Calculated properties

PET-OMat-S (machine-learned potential) run on C₃N₂VZr₄ (space group R3̄m) finished: volume = 11.9 Å3/atom